orthorhombic Mg2ZnF6 (Pnnm) / DFT-r2SCAN / electronic permittivity by r2SCAN: 2.09